First-principles data

GaAlN2 in P3m1, -1.5% uniaxial strain along [11-20] by DFT-LDA => mean transverse strain ε_trans 0.369 %
ZrN in P63/mmc, -1% uniaxial strain along [0001] by GGA-PBEsol => mean transverse strain ε_trans 0.224 %
Al4TiC4 in P-3m1, +3% uniaxial strain along [1-100] by GGA-PBE => mean transverse strain ε_trans -0.726 %
W-Ti-Al compound WTiAl10 in P312, -3% uniaxial strain along [0001] by GGA-PBEsol => mean transverse strain ε_trans 0.856 %